DFT results

Q: What does r2SCAN molecular dynamics give for the recoil ejection of MgF2 from the surface of initially bare MgO(100), with O replaced by 2 F at 0.7 per nm² (11.7 eV recoil along the outward surface normal applied to MgF₂ as a unit, bridging ligands included, 4 Mg-O and 5 F-Mg surface bonds, Mg 1.41 Å beneath the topmost atom, 1.41 nm² supercell, T = 0 K, single MD trajectory)?
A: The change in MgF₂ height from 0 to 8.86 fs is 0.520 Å, the change in MgF₂ height from 0 to 18.44 fs is 1.04 Å, the change in MgF₂ height from 0 to 28.82 fs is 1.54 Å, the change in MgF₂ height from 0 to 41.1 fs is 2.02 Å, the change in MgF₂ height from 0 to 57.71 fs is 2.53 Å and the change in MgF₂ height from 0 to 78.86 fs is 3.00 Å.

Task: estimate the r2SCAN meta-GGA result for interstitial O in HfZrO4 [Pc] (net spin 0 μB at charge +2 and 1 μB at charge +1, in a metastable form at charge +1) (remark: one charge is never the lowest (negative U); the carrier changes its orbital on the way; the host also self-traps holes; from an extrapolated curve; such barriers missed their lab check, and real ones can be far lower).
Answer: Eb,p (classical, CC diagram, q = +1 before capture) 0.67 eV and Marcus hole-capture barrier, q = +1 0.75 eV